Computed values

crystal & space group & system & method & remark & result \\
\hline
GdLuTi4Ir4 & Cmmm & - & PBEsol & - & total magnetic moment per atom 0.8 μB per atom \\
La$_{2}$Ru$_{3}$Ni & R$\bar{3}$m & Hf incorporated on the La sublattice (Hf$_{\mathrm{La}}$), substitution level 1/8 & HSE06 & - & density of states within about 0.4 eV of the Fermi energy 0.470 states/eV per atom \\
MgMnCu$_{2}$S$_{4}$ & I$\bar{4}$2m & (100) surface plane, d$_{slab}$ = 8.0 Å & r2SCAN & - & total magnetic moment per atom 0.4 μB per atom \\
Be$_{2}$CdHgTe$_{4}$ & I$\bar{4}$ & neutral Hg vacancy (V$_{\mathrm{Hg}}$), 40 atoms per supercell & HSE06 & doubtful: the k-mesh, or the interpolation on it, may be too coarse & computed largest energy gap near the Fermi level 1.937 eV \\
HfSTe & P3m1 & two-dimensional (2D) nanosheet, 2 ML & r2SCAN & - & VBM depth below vacuum 4.8 eV \\
MgZnTe2 & Pna21 & (010) surface, 13.3 Å film & HISS & - & computed band gap 3.4 eV \\
MgLaNi$_{2}$P$_{2}$ & P$\bar{3}$m1 & Zn incorporated on the Mg sublattice (Zn$_{\mathrm{Mg}}$), substitution level 1/4 & HSE06 & - & ΔE$_{sub}$ 0.8 eV \\
Pd$_{6}$Ge$_{2}$Sb & P31m & Al incorporated on the Sb sublattice (Al$_{\mathrm{Sb}}$), substitution level 1/6 & r2SCAN & - & density of states within about 0.4 eV of the Fermi energy 0.196 states/eV per atom \\
SrLa$_{2}$ZrO$_{6}$ & R3 & - & PBEsol & - & electron band mass 0.62 mₑ \\
Ti$_{4}$Pt$_{3}$NiGe$_{4}$ & Amm2 & neutral Ge vacancy (V$_{\mathrm{Ge}}$) (next to 1 Ni, 3 Pt and 6 Ti), 24-atom cell, μ$_{i}$ = μ$_{i}$(pure element) & SevenNet-l3i5+D3(BJ) (machine-learned potential) & - & formation energy E$_{f}$ 2.9 eV \\
W2Mo2S5Te3 & P3m1 & neutral Te vacancy (site 1 of 3), 48-atom cell & HSE06 & - & computed HOMO-LUMO gap 0.131 eV \\
Au$_{4}$In$_{7}$Bi & P$\bar{4}$3m & Sn incorporated on the Bi sublattice (Sn$_{\mathrm{Bi}}$), substitution level 1/4 & SevenNet-l3i5 (machine-learned potential) & - & ΔE$_{sub}$ -0.2 eV \\
Na$_{4}$AgCl$_{5}$ & R$\bar{3}$m & (11$\bar{2}$0) surface plane, d$_{slab}$ = 7.9 Å & HSE06 & - & computed smallest direct gap 4.364 eV \\
MgCdO$_{2}$ & I$\bar{4}$2d & neutral O vacancy (V$_{\mathrm{O}}$), 32-atom cell, μ$_{i}$ = μ$_{i}$(pure element) & SevenNet-l3i5 (machine-learned potential) & - & formation energy E$_{f}$ 3.9 eV \\
Mn$_{2}$Fe$_{5}$Co & R3m & (11$\bar{2}$0) surface plane, d$_{slab}$ = 4.8 Å & PBEsol & doubtful & computed band gap 0.0 eV \\
cinnabar-type cadmium telluride & P3$_{1}$21 & Rh incorporated on the Cd sublattice (Rh$_{\mathrm{Cd}}$), substitution level 1/12 & r2SCAN & - & length of lattice vector a 4.429 Å; c lattice constant 10.46 Å; average nearest-neighbor distance at the 4-coordinate dopant site 2.763 Å; relative change in volume per atom -5.494 % \\